Relaxed structures from a DFT study of gaseous Cu(nacnac)(PF3); name: (N,N'-dimethyl-2,4-pentanediiminato)(trifluorophosphine)copper

They can include metastable forms and fragments. An ion may have rearranged or come apart. Learned potentials proposed many of the starting structures.

The neutral form of Cu(nacnac)(PF3) (7 C, 1 Cu, 3 F, 13 H, 2 N and 1 P atoms, singlet), relaxed in ωB97X-D3(BJ):
27
pbc="F F F"
Cu -1.107 0.321 -0.826
C 2.807 1.508 0.331
C 1.485 0.779 0.193
N 0.568 1.256 -0.635
C 0.866 2.475 -1.378
C 1.33 -0.385 0.978
C 0.232 -1.268 1.084
C 0.397 -2.427 2.047
N -0.902 -1.143 0.411
C -1.954 -2.127 0.63
H 2.651 2.538 0.687
H 3.471 0.995 1.039
H 3.322 1.577 -0.64
H -0.002 2.747 -1.994
H 1.082 3.332 -0.716
H 1.729 2.354 -2.057
H 2.187 -0.637 1.603
H 0.277 -3.39 1.527
H -0.369 -2.391 2.838
H 1.385 -2.411 2.523
H -2.83 -1.865 0.021
H -2.285 -2.165 1.683
H -1.643 -3.148 0.343
F -2.726 0.139 -3.508
P -2.732 0.758 -2.072
F -3.059 2.24 -2.462
F -4.182 0.338 -1.65

The cation of Cu(nacnac)(PF3) (7 C, 1 Cu, 3 F, 13 H, 2 N and 1 P atoms, charge +1, doublet), relaxed in ωB97X-D3(BJ):
27
pbc="F F F"
Cu -1.15 0.322 -0.862
C 2.835 1.522 0.331
C 1.512 0.812 0.181
N 0.575 1.278 -0.595
C 0.826 2.523 -1.319
C 1.34 -0.404 0.945
C 0.225 -1.311 1.1
C 0.422 -2.465 2.053
N -0.896 -1.144 0.458
C -1.979 -2.099 0.687
H 2.685 2.536 0.736
H 3.514 0.982 1.002
H 3.329 1.633 -0.647
H -0.067 2.805 -1.888
H 1.075 3.342 -0.625
H 1.668 2.404 -2.02
H 2.216 -0.678 1.536
H 0.256 -3.424 1.54
H -0.303 -2.41 2.88
H 1.431 -2.472 2.482
H -2.868 -1.79 0.126
H -2.239 -2.155 1.756
H -1.685 -3.108 0.355
F -2.743 -0.01 -3.568
P -2.777 0.729 -2.21
F -2.986 2.188 -2.691
F -4.216 0.395 -1.743

The anion of Cu(nacnac)(PF3) (7 C, 1 Cu, 3 F, 13 H, 2 N and 1 P atoms, charge -1, doublet), relaxed in ωB97X-D3(BJ):
27
pbc="F F F"
Cu -0.793 0.536 -1.159
C 2.815 1.032 1.182
C 1.497 0.516 0.621
N 0.932 1.147 -0.385
C 1.578 2.327 -0.939
C 0.968 -0.64 1.252
C -0.226 -1.355 0.967
C -0.501 -2.564 1.851
N -1.079 -1.042 0.017
C -2.267 -1.859 -0.172
H 2.707 2.065 1.552
H 3.169 0.403 2.009
H 3.593 1.052 0.401
H 0.952 2.725 -1.749
H 1.709 3.132 -0.19
H 2.578 2.105 -1.361
H 1.565 -1.037 2.076
H -0.56 -3.485 1.248
H -1.467 -2.458 2.37
H 0.287 -2.693 2.605
H -2.833 -1.467 -1.027
H -2.935 -1.845 0.711
H -2.026 -2.919 -0.386
F -1.214 2.805 -3.197
P -2.022 1.316 -2.829
F -3.303 2.204 -2.377
F -3.121 -0.001 -3.092
